Computed values

amorphous In-Ga-Zn-O (In:Ga:Zn = 1:2:1) (defect-free, quenched sample 8) was studied in HSE06 ΔSCF on r2SCAN geometries (remark: such values missed their lab check; a learned potential made the glass), where its Δ[E_B(O 1s) − E_B(In 3d)] (mean binding energies, relative to crystalline In2O3) equals 0.20 eV, its change in mean [BE(O 1s) − BE(Ga 2p)] vs. crystalline β-Ga2O3 equals -0.25 eV and its Δ[E_B(O 1s) − E_B(Zn 2p)] (mean binding energies, relative to crystalline ZnO) equals -0.26 eV. Within LAK ΔSCF on r2SCAN geometries, amorphous In-Ga-Zn-O (In:Ga:Zn = 3:1:1) (defect-free, quenched sample 7) (remark: such values missed their lab check; a learned potential made the glass) is found to have a Δ[E_B(O 1s) − E_B(In 3d)] (mean binding energies, relative to crystalline In2O3) of 0.02 eV, a change in mean [BE(O 1s) − BE(Ga 2p)] vs. crystalline β-Ga2O3 of -0.34 eV and a Δ[E_B(O 1s) − E_B(Zn 2p)] (mean binding energies, relative to crystalline ZnO) of -0.56 eV.